DFT results

Q: What does r²SCAN ΔSCF on r²SCAN+rVV10 geometries give for an O atom (in C2CoNO3; bonded to C; one of 2 alike) of reacted Co(CO)3(NO) (split into C2CoNO3 (on Co and Si) and CO (on Co)) on CoSi2(111) (bare, Si-Co-Si termination) (adsorption density 0.91 nm⁻²) (remark: not checked against measurements; other products may be lower)?
A: The O 1s XPS chemical shift referenced to O bonded to C in the free Co(CO)3(NO) molecule after addition of the adsorbate-free surface's work function is -2.12 eV, the initial-state part of BE(O 1s) + Φ(adsorbate-free surface) − BE(1s of C-bonded O in Co(CO)3(NO) gas) is 0.24 eV and the final-state contribution to the O 1s core-level shift relative to O bonded to C in gas-phase Co(CO)3(NO), with the work function of the adsorbate-free surface added is -2.36 eV.